{"formula": "HI* dissociation into H* and I* on F-covered Ir(111) (13.6 F atoms nm⁻²)", "case": "in-plane cell area 1.03 nm²", "xc": "r2SCAN+rVV10//rev-vdW-DF2", "remark": "the same calculation in rev-vdW-DF2 missed its lab check on clean surfaces' barriers; an adsorbed state may be short-lived", "activation barrier from the adsorbed reactant [eV]": 0.31}
{"formula": "reaction Rh(C2H4)2(acac)* → Rh(C2H4)(acac)* + C2H4* on Rh(111) precovered with 1.3 acac per nm²", "case": "1.57 nm² cell, acac: acetylacetonate", "xc": "rev-vdW-DF2", "remark": "this method missed its lab check on clean surfaces' barriers; DFT didn't follow the whole path", "activation barrier from the adsorbed reactant [eV]": 0.57, "energy of the transition state relative to the gas-phase reactant [eV]": -1.73}
{"formula": "dissociation step Mo(NH3)(PF3)2(ad) → Mo(NH3)(PF3)(ad) + PF3(ad) on β-Mo2N(001) with mixed Mo/N termination", "xc": "rev-vdW-DF2", "remark": "this method missed its lab check; the path may rise further; only an estimate, as no saddle converged; further bonds break past the saddle; the top lies below the separated reactants or products", "activation barrier from the adsorbed reactant [eV]": 0.00}
{"formula": "the reaction MoCl4* → MoCl3* + Cl* on Si-terminated tetragonal MoSi2(112) precovered with 5.6 I per nm²", "case": "1.24 nm² cell", "xc": "rev-vdW-DF2", "remark": "this method missed its lab check on clean surfaces' barriers; the surface itself rearranges; the layer rearranges into a higher form than its reference, and a lower one may exist; the barrier may be too high, as the path starts above the reactants' lowest state; the saddle has no imaginary mode on a rigid slab; the search may have missed a lower arrangement of the layer", "activation barrier from the adsorbed reactant [eV]": 0.68}
{"formula": "the reaction TaH(NH3)Cp2* → Ta(NH3)Cp2* + H* on N-terminated ε-TaN(10-11)", "xc": "optB88-vdW//rev-vdW-DF2", "remark": "the same calculation in rev-vdW-DF2 missed its lab check; an adsorbate's ring lies on the surface, and has nearly left its metal; the barrier may be far too high, as the path may not begin at the reactant's lowest pose", "activation barrier from the adsorbed reactant [eV]": 0.64}
{"formula": "reaction Al(CH3CH(CH2)CH3)2(Me-amd)* → Al(CH3CH(CH2)CH3)(Me-amd)* + CH3CH(CH2)CH3* on Al-terminated Ni2Al3(10-11)", "case": "Me-amd: N,N'-dimethylacetamidinate", "xc": "r2SCAN+rVV10//rev-vdW-DF2", "remark": "the same calculation in rev-vdW-DF2 missed its lab check; the barrier may be too low, as DFT didn't follow the whole path", "activation barrier from the adsorbed reactant [eV]": 0.41, "energy of the transition state relative to the gas-phase reactant [eV]": -2.08}
{"formula": "SiCl2F* → SiClF* + Cl* on Co/Si-terminated CoSi2(110)", "xc": "rev-vdW-DF2", "remark": "this method missed its lab check", "activation barrier from the adsorbed reactant [eV]": 0.15}
{"formula": "the reaction NiCp(NO)* → Ni(cyclo[CCHCHCHCH])(NO)* + H* on Si-terminated NiSi2(111) precovered with 5.2 CH3 per nm²", "case": "1.15 nm² cell", "xc": "rev-vdW-DF2", "remark": "this method missed its lab check on clean surfaces' barriers", "activation barrier from the adsorbed reactant [eV]": 1.47, "energy of the transition state relative to the gas-phase reactant [eV]": 0.47}
{"formula": "reaction Ru(CH3)Cp(CO)2* → Ru(cyclo[CCHCHCHCH])(CH3)(CO)2* + H* on Ru(0001) precovered with 6.3 CH3 per nm²", "case": "in-plane cell area 1.59 nm²", "xc": "rev-vdW-DF2", "remark": "this method missed its lab check on clean surfaces' barriers; the layer rearranges into a higher form than its reference, and a lower one may exist; the search may have missed a lower arrangement of the layer", "activation barrier from the adsorbed reactant [eV]": 0.48, "energy of the transition state less that on the clean surface, both relative to the gas [eV]": 1.89}
{"formula": "cyclo[C(CH3)(SiCl3)CHCHCHCH]* → (MeCp)* + SiCl3* on the Si-terminated HfSi(210) surface (axes b < c < a)", "xc": "optB88-vdW//rev-vdW-DF2", "remark": "the same calculation in rev-vdW-DF2 missed its lab check", "activation barrier from the adsorbed reactant [eV]": 0.88, "energy of the transition state relative to the gas-phase reactant [eV]": -0.33}
{"formula": "the reaction Si2Cl6* → SiCl2SiCl3* + Cl* on Si-terminated NbSi2(10-12) precovered with 13.7 Si per nm²", "case": "1.53 nm² cell", "xc": "r2SCAN+rVV10//rev-vdW-DF2", "remark": "the same calculation in rev-vdW-DF2 missed its lab check on clean surfaces' barriers; the layer has a lower arrangement that the search missed", "activation barrier from the adsorbed reactant [eV]": 0.29, "energy of the transition state relative to the gas-phase reactant [eV]": -0.30}
{"formula": "elementary step Al(CH3)Cl* → Al(CH3)* + Cl* on D0₂₃-type ZrAl3(110) with Al termination", "xc": "RPBE//rev-vdW-DF2", "activation barrier from the adsorbed reactant [eV]": 0.11}